Calculated properties

r2SCAN meta-GGA gives LaCu5Au7 in #44 a nearest neighbours (Cu–Cu) of 2.58 Å, a nearest neighbours (Cu–Au) of 2.60 Å and a nearest neighbours (La–Au) of 3.06 Å. r2SCAN meta-GGA predicts that TaCo4Cu in #216 has a nearest neighbours (Co–Co) of 2.34 Å, a nearest neighbours (Co–Cu) of 2.74 Å and a nearest neighbours (Ta–Co) of 2.74 Å. r2SCAN+rVV10 predicts that Ba2DyPaS6 in #14 has a nearest neighbours (Pa–S) of 2.62 Å, a nearest neighbours (Dy–S) of 2.69 Å and a nearest neighbours (Ba–S) of 3.15 Å. r2SCAN meta-GGA gives Sc4P3 in #166 a nearest neighbours (Sc–P) of 2.56 Å. r2SCAN meta-GGA gives CsLiRuF6 in P312 a nearest neighbours (Ru–F) of 1.93 Å, a nearest neighbours (Li–F) of 2.04 Å and a nearest neighbours (Cs–F) of 2.96 Å. r2SCAN+rVV10 predicts that Cd3MnS4 in #215 has a nearest neighbours (Mn–S) of 2.41 Å and a nearest neighbours (Cd–S) of 2.53 Å. r2SCAN meta-GGA gives PbCeWO6 in #163 a nearest neighbours (W–O) of 1.93 Å, a nearest neighbours (Ce–O) of 2.24 Å and a nearest neighbours (Pb–O) of 2.57 Å. r2SCAN meta-GGA predicts that Ta4MoIr5 in #123 has a nearest neighbours (Mo–Ir) of 2.75 Å and a nearest neighbours (Ta–Ir) of 2.79 Å.